DFT results

Compound; Symmetry; Case; Functional; Volume [Å³ per atom]
BaLuMn4O7; Cc; -; PBE+U; 14
cubic Cu₄NH; P4̄3m, cubic; -; DFT (PBEsol); 11
trigonal Hf₄Al₂CN; P3̄m1, trigonal; -2.4% isotropic strain within the (0001) plane; PET-OMat-S (machine-learned potential); 16
orthorhombic Pb₂HfSnO₆; Pmm2, orthorhombic; -; DFT (PBE); 15